With DFT-PBEsol, we obtain for V5PtC2 (vanadium platinum carbide) (Immm) a density of states within about 0.2 eV of the Fermi level of 0.933 states/eV per atom.
Calculations on CrMo2SiN2 (P4mm) with DFT (LDA) yield a calculated band gap of 0.00 eV.